Simulation summary

rearranged form of amorphous InGaZnO4 with OH, recoil ejection of OH from the surface, kick along the outward normal to the group OH as a whole, which has 1 O-Ga bond to the surface and whose O lies 1.33 Å below the highest atom, 1.16 nm² cell at 0 K, one trajectory after a recoil of 5.413 eV; r2SCAN molecular dynamics (remark: a learned potential made the glass); strongest force attracting the OH species back towards the surface: 2.91 eV/Å; Δz(OH) at peak force: 0.71 Å; off-normal angle of the OH trajectory as it gets clear of the surface: 35 deg; surface-parallel component of the OH translational energy at escape: 0.22 eV; internal kinetic energy of OH at the moment of escape: 0.00 eV; slab kinetic energy at the moment of OH escape: 0.13 eV
isolated neutral Kr–Re atom pair, lowest electronic state found, classical scattering by the repulsive part of the potential, by centre-of-mass energy; scalar-relativistic MP2 (remark: not checked against measurements); diffusion cross-section Q⁽¹⁾ at E = 100 eV: 5.03 Å²; diffusion cross-section Q⁽¹⁾ at E = 300 eV: 3.22 Å²; diffusion cross-section Q⁽¹⁾ at E = 1000 eV: 1.81 Å²
CH2CH(ads) → CH2(ads) + CH(ads) on Ru(10-15); r2SCAN+rVV10//rev-vdW-DF2 (remark: the same calculation in rev-vdW-DF2 missed its lab check); forward activation barrier from the adsorbed reactant: 1.10 eV
single iridium adatom at an A-type step, with its square microfacet, on Cu(111); transition-state theory on r2SCAN+rVV10 (remark: this method missed its lab check on barriers; the adatom is metastable, as it's lower once it enters or rearranges the surface; the prefactor is assumed, and may be tenfold off; only a scale, as the barrier is under 3 kT); rate constant k(25 °C) per path for descent of the step by the exchange mechanism: 1.1e+12 s⁻¹; rate constant k(100 °C) per path for descent of the step by the exchange mechanism: 1.2e+12 s⁻¹; rate constant k(250 °C) per path for descent of the step by the exchange mechanism: 1.4e+12 s⁻¹; rate constant k(400 °C) per path for descent of the step by the exchange mechanism: 1.5e+12 s⁻¹
pristine (111) facet of Rh, ordered monolayer of the thiol C8H18S (R-SH → RS* + ½ H2, R = octyl), 4.6 molecules per nm², 2 per cell; rev-vdW-DF2 (remark: not checked against measurements); average reaction energy per adsorbate (uncoated surface and gas as reference, negative = favourable): -2.55 eV; energy change per unit area on reaction of the gas with the uncoated surface (negative if energy is released): -11.7 eV/nm²; WF of the uncoated surface: 5.46 eV
amorphous TiO2 with 4.1 OH per nm², reaction Ru(tmm)(CO)3 → Ru(tmm)(CO)2* + CO (Ru(tmm)(CO)3 = tricarbonyl(trimethylenemethane)ruthenium) at a full inhibitor layer of aniline (bound by aniline + OH* → C6H6N* + H2O; 2.7 per nm²), 1.46 nm² cell, gas at 10 Pa; transition-state theory on rev-vdW-DF2//r2SCAN+rVV10 (remark: not checked against measurements; from a constrained structure, not a true saddle; one patch of a glass that a learned potential made; with estimated vibrations); log10 of the rate constant from the adsorbed state in s⁻¹ at 250 °C: -3.7
the gas-phase dissociation SnFCl3 → SnCl3 + F; r2SCAN-D4//ωB97X-D3(BJ) (remark: not checked against measurements); D_0: 4.52 eV
baddeleyite-type HfO2, magnesium-for-hafnium substitution (Mg_Hf), charge -2, C1 symmetry; PBEsol at r2SCAN's lattice; ⟨d(Mg–O)⟩ over 2 O neighbors of the defect Mg: 2.050 Å